First-principles data

SrMgAl2Ge2 (P-3m1) / r2SCAN / mean Bader basin volume (Sr) 20.2 Å³ / mean Bader basin volume (Mg) 6.8 Å³ / mean Bader basin volume (Al) 16.5 Å³ / mean Bader basin volume (Ge) 34.8 Å³
BaEuAg2Se2F2 (P4mm) / r2SCAN / mean Bader basin volume (Ag) 19.7 Å³ / mean Bader basin volume (Ba) 24.1 Å³ / mean Bader basin volume (Eu) 19.4 Å³ / mean Bader basin volume (Se) 29.0 Å³ / mean Bader basin volume (F) 14.1 Å³
NbV5Mo4 (P4/mmm) / r2SCAN / mean Bader basin volume (Nb) 17.6 Å³ / mean Bader basin volume (V) 11.2 Å³ / mean Bader basin volume (Mo) 18.0 Å³
La3Y2Rh2 (C2/m) / r2SCAN / mean Bader basin volume (La) 29.1 Å³ / mean Bader basin volume (Y) 23.8 Å³ / mean Bader basin volume (Rh) 34.2 Å³
LaNi2Ag3 (P6/mmm) / r2SCAN / mean Bader basin volume (La) 22.5 Å³ / mean Bader basin volume (Ni) 14.8 Å³ / mean Bader basin volume (Ag) 18.8 Å³
Sr2Pt3Zn4In (P-4m2) / r2SCAN / mean Bader basin volume (Sr) 18.3 Å³ / mean Bader basin volume (Pt) 27.4 Å³ / mean Bader basin volume (Zn) 15.6 Å³ / mean Bader basin volume (In) 21.7 Å³
Zr2TiNi3PdAs4 (Pm) / r2SCAN / mean Bader basin volume (Zr) 13.7 Å³ / mean Bader basin volume (Ti) 10.5 Å³ / mean Bader basin volume (Ni) 13.1 Å³ / mean Bader basin volume (Pd) 18.8 Å³ / mean Bader basin volume (As) 20.9 Å³
TaMnRuGa (F-43m) / r2SCAN / mean Bader basin volume (Ta) 14.4 Å³ / mean Bader basin volume (Mn) 12.0 Å³ / mean Bader basin volume (Ru) 18.5 Å³ / mean Bader basin volume (Ga) 13.5 Å³
LaCo6Ge4 (P-6m2) / r2SCAN / mean Bader basin volume (La) 19.3 Å³ / mean Bader basin volume (Co) 12.3 Å³ / mean Bader basin volume (Ge) 15.1 Å³
PdBi3 (Im-3) / r²SCAN+rVV10 / mean Bader basin volume (Pd) 21.3 Å³ / mean Bader basin volume (Bi) 32.1 Å³
K2BaPb3O8 (R3m) / r2SCAN / mean Bader basin volume (K) 20.9 Å³ / mean Bader basin volume (Ba) 30.8 Å³ / mean Bader basin volume (Pb) 15.0 Å³ / mean Bader basin volume (O) 16.8 Å³
Sr4Ca3MnO8 (R-3m) / r²SCAN+U / mean Bader basin volume (Sr) 16.1 Å³ / mean Bader basin volume (Ca) 11.9 Å³ / mean Bader basin volume (Mn) 12.0 Å³ / mean Bader basin volume (O) 16.0 Å³
La7C2Bi3 (Cmmm) / r²SCAN+rVV10 / mean Bader basin volume (La) 25.0 Å³ / mean Bader basin volume (C) 16.7 Å³ / mean Bader basin volume (Bi) 46.2 Å³
Lu5Ir3 (P63/mcm) / r2SCAN / mean Bader basin volume (Lu) 15.8 Å³ / mean Bader basin volume (Ir) 31.2 Å³
pyrochlore dysprosium stannate / r2SCAN / mean Bader basin volume (Dy) 13.5 Å³ / mean Bader basin volume (Sn) 10.0 Å³ / mean Bader basin volume (O) 13.3 Å³
silver(I) hexafluorophosphate (AgPF6) (R-3m) / r²SCAN+rVV10 / mean Bader basin volume (Ag) 17.9 Å³ / mean Bader basin volume (P) 2.1 Å³ / mean Bader basin volume (F) 11.9 Å³